{"formula": "PbY7Bi8Te24", "sg": "R3m", "xc": "r²SCAN+rVV10", "atomic volume [Å^3/atom]": 35.0}